First-principles data

Q: What does r2SCAN+rVV10 give for the band of the O-H stretch of weakly hydrogen-bonded OH bonded to Si (the higher in wavenumber of 2 such; 3 modes per cell) at the reacting site before the step O-H* + MoCl5 → O-MoCl4* + HCl on α-cristobalite SiO2(101) with 4.9 single silanols per nm² (1.6 nm² cell) (remark: such values missed their lab check in r2SCAN+rVV10; rough for a hydrogen-bonded group)?
A: The Morse estimate of the anharmonic vibrational wave number is 3582 cm^-1.